r2SCAN gives the W-Mo compound WMo (P4/nmm) a states at Fermi level with spin-orbit coupling of 0.45 per eV per atom. r2SCAN predicts that UNiZn (P-62m) has a states at Fermi level with spin-orbit coupling of 0.76 per eV per atom. r2SCAN predicts that Sr2AgAu6Zn (C2/m) has a states at Fermi level with spin-orbit coupling of 0.37 per eV per atom. r2SCAN+U+rVV10 predicts that AgMn3I8 (silver manganese iodide) (C2/m) has a states at Fermi level with spin-orbit coupling of 0.53 per eV per atom. r2SCAN predicts that TlRhPaS3 (thallium rhodium protactinium sulfide) (Cmcm) has a states at Fermi level with spin-orbit coupling of 0.16 per eV per atom. r2SCAN predicts that ScPdPt (P63/mmc) has a states at Fermi level with spin-orbit coupling of 0.37 per eV per atom. r2SCAN gives AgPoF6 (Fm-3m) a states at Fermi level with spin-orbit coupling of 0.17 per eV per atom. r2SCAN gives TlCu4Se3 (thallium copper selenide) (P4/mmm) a states at Fermi level with spin-orbit coupling of 0.35 per eV per atom. r2SCAN+rVV10 gives Ta10TeSe3 (P4mm) a states at Fermi level with spin-orbit coupling of 0.63 per eV per atom. r2SCAN predicts that the Zr-Co-Ir compound Zr6Co2Ir (Immm) has a states at Fermi level with spin-orbit coupling of 0.87 per eV per atom and a cohesive energy with spin-orbit coupling of 5.81 eV/atom. r2SCAN gives the Mg-Ru-Pt compound Mg8RuPt2 (Immm) a states at Fermi level with spin-orbit coupling of 0.40 per eV per atom and a cohesive energy with spin-orbit coupling of 3.14 eV/atom. r2SCAN predicts that LaEuPt2 (Amm2) has a states at Fermi level with spin-orbit coupling of 0.87 per eV per atom. r2SCAN gives the Ta-W-Pd compound Ta4W3Pd (Pmmm) a states at Fermi level with spin-orbit coupling of 0.73 per eV per atom. r2SCAN gives the Mg-Ir-Ag compound Mg5IrAg (P4/mmm) a states at Fermi level with spin-orbit coupling of 0.35 per eV per atom. r2SCAN gives PdNi3Zr2HfAs4 (Pm) a states at Fermi level with spin-orbit coupling of 0.12 per eV per atom. r2SCAN gives the Y-Hg compound YHg2 (P6/mmm) a states at Fermi level with spin-orbit coupling of 0.52 per eV per atom. r2SCAN predicts that Pt4Sb3As (P-6m2) has a states at Fermi level with spin-orbit coupling of 0.49 per eV per atom. r2SCAN gives LiUHfS4 (lithium uranium hafnium sulfide) (Imma) a states at Fermi level with spin-orbit coupling of 0.22 per eV per atom. r2SCAN predicts that Hf2Ta4Al3C3 (hafnium tantalum aluminum carbide) (C2/c) has a states at Fermi level with spin-orbit coupling of 0.29 per eV per atom and a cohesive energy with spin-orbit coupling of 7.00 eV/atom. r2SCAN gives Pd2Ni2TiHf2As4 (Pm) a states at Fermi level with spin-orbit coupling of 0.13 per eV per atom. r2SCAN gives Ti5RhSb2 (titanium rhodium antimonide) (I4/mcm) a states at Fermi level with spin-orbit coupling of 1.03 per eV per atom. r2SCAN+rVV10 predicts that TlSr4Sb3O (I4/mcm) has a states at Fermi level with spin-orbit coupling of 0.08 per eV per atom. r2SCAN gives the Ta-Mn-Fe compound Ta2Mn3Fe (R-3m) a states at Fermi level with spin-orbit coupling of 0.90 per eV per atom and a cohesive energy with spin-orbit coupling of 4.96 eV/atom. r2SCAN predicts that full-Heusler SnNi2Lu has a states at Fermi level with spin-orbit coupling of 0.59 per eV per atom. r2SCAN gives Sc8PTe3S3 (R-3m) a states at Fermi level with spin-orbit coupling of 0.37 per eV per atom. r2SCAN gives the Hf-Ni-Zn compound Hf4NiZn3 (P4/mmm) a states at Fermi level with spin-orbit coupling of 0.51 per eV per atom and a cohesive energy with spin-orbit coupling of 4.39 eV/atom. r2SCAN gives the Hf-Zr-Mn compound Hf2ZrMn (Cmcm) a states at Fermi level with spin-orbit coupling of 0.72 per eV per atom and a cohesive energy with spin-orbit coupling of 5.21 eV/atom. r2SCAN gives the Ta-Mn-Zn compound Ta3Mn8Zn (P3m1) a states at Fermi level with spin-orbit coupling of 0.67 per eV per atom and a cohesive energy with spin-orbit coupling of 4.17 eV/atom. r2SCAN predicts that the V-Ni-Pt compound VNiPt (Pmmn) has a states at Fermi level with spin-orbit coupling of 0.69 per eV per atom and a cohesive energy with spin-orbit coupling of 5.19 eV/atom. r2SCAN+rVV10 predicts that HfVTe4 (hafnium vanadium telluride) (C2/m) has a states at Fermi level with spin-orbit coupling of 0.41 per eV per atom. r2SCAN gives the Pt-Au-Al compound Pt2AuAl4 (C2/m) a states at Fermi level with spin-orbit coupling of 0.30 per eV per atom. r2SCAN+U+rVV10 gives MnIrBr6 (manganese iridium bromide) (P-31m) a states at Fermi level with spin-orbit coupling of 0.31 per eV per atom.